Compound; Space group; Functional; In3GaN4–In3GaSb4 mixing energy (Pm endmembers as reference) [meV per atom]
In3GaSb2N2; Pm; PET-OMat-S (machine-learned potential); 180.1